Within r2SCAN, Zr3Au4Zn2 (C2/m) is found to have a magnetization M of 0.00 μB/atom.
Within r2SCAN, Ti2CoZn2 (I4/mmm) is found to have a resistivity × MFP, worst axis of 33.0 ×10⁻¹⁶ Ω m² and a degree of transport spin polarisation of -19 %.
Sn-119 Mossbauer data on SnGe2As4 (P-42m) was studied in r²SCAN+rVV10, where its Sn isomer shift relative to CaSnO3 or SnO2 equals 1.87 mm/s, its Sn Mössbauer ΔE_Q equals 0.05 mm/s, its V_zz at the Sn nucleus equals -0.66 ×10²¹ V/m² and its asymmetry parameter η of the Sn EFG tensor equals 0.00.
Within r2SCAN, Sc4NiAl12 (Im-3m) (remark: metallic, and in good metals electrons carry most of the heat) is found to have a Pugh ratio (K/G) of 1.32, a longitudinal speed of sound of 7.73 km s⁻¹, a transverse speed of sound of 4.75 km s⁻¹, a Debye velocity of 5.24 km s⁻¹, a θ_Debye of 609 K and a minimum lattice contribution to the thermal conductivity of 1.5 W/(m·K).